Simulation summary

| Compound | Theory | Shortest adsorbate-to-substrate C–Rh bond distance [angstrom] | r(C–C) within the adsorbate [angstrom] |
|---|---|---|---|
| adsorbed CH3CH2CH2CH2 on Rh(100) | rev-vdW-DF2 | 2.09 | 1.52 |